Calculated properties

According to CHGNet 0.3.0 (machine-learned potential), FeB [Cmcm] (+4.5% shear strain between [100] and [001]) (remark: without LO-TO splitting) has an ω_max(Γ) of 639 cm^-1.